{"formula": "Cs2BaSrCl6", "sg": "P4/m", "xc": "r²SCAN", "remark": "doubtful: the cell and its end members may not have kept one structure", "energy of mixing from CsSrCl3 and CsBaCl3 in the P4/mbm structure [meV/atom]": 4.698}